- La₅FeRe₃O₁₆ (space group P-1): r²SCAN+U effective mass of holes at an angle of 5° to [1−11] 4.4 m_e, effective mass of holes at an angle of 18° to [1−1−1] 5.5 m_e, effective mass of holes at an angle of 10° to [110] 9.3 m_e